Calculated properties

C2H2(ads) on HfN(100) with Hf/N termination by rev-vdW-DF2 (remark: the program warned about an electronic state) => nearest-neighbour C_ads–Hf_surf distance 2.28 angstrom, C–H bond distance in the adsorbate 1.11 angstrom, intra-adsorbate C–C bond length 1.37 angstrom
CO adsorbed on hydroxylated monoclinic HfO2(-111), with 2.3 terminal OH and 2.3 bridging OH per nm², coverage 0.76 per nm², intact by r2SCAN+rVV10 => shortest interfacial C-Hf bond, adsorbate C to substrate Hf 2.54 angstrom, largest C-O bond length change, adsorbed minus free molecule -0.004 angstrom